Calculated properties

Task: estimate the r2SCAN+rVV10 result for MoO2Cl2 adsorbed on a full inhibitor layer of trimethoxy(propyl)silane (bound by Si(nPr)(OMe)3 → SiC5H13O2* + CH3O*; 1.3 per nm²) on bare C54-TiSi2(001) (1.57 nm² cell) (remark: the slab has a lower form).
Answer: shortest distance from the molecule's O to the surface's Si 1.75 Å, shortest distance from the molecule's O to the surface's Ti 1.84 Å, shortest distance from the molecule's Mo to the surface's Si 2.37 Å and height of the precursor's Mo above the undisturbed layer's top heavy atom -2.1 Å

Q: What does r2SCAN+rVV10 give for RuO4 adsorbed on a full inhibitor layer of octylphosphonic acid (bound by OctPO3H2 + OH* → PC8H18O3* + H2O; 0.7 per nm²) on methylated a-SiO2 representing SiOCH, with surface densities of 2.8 nm⁻² for Si-CH3 and 1.4 nm⁻² for OH (cell footprint 1.45 nm²) (remark: one patch of a glass that a learned potential made; the slab may have a lower form)?
A: The shortest distance from the molecule's O to the surface's Si is 3.18 Å, the height of the precursor's Ru above the undisturbed layer's top heavy atom is -2.2 Å and the net Bader charge of the adsorbed molecule is -0.05 e.

Q: What does r2SCAN+rVV10 give for ethanol adsorbed on H-terminated Si(100)-(2×1), one H per surface dimer atom (cell footprint 1.18 nm²)?
A: The shortest distance from the molecule's O to the surface's Si is 3.26 Å.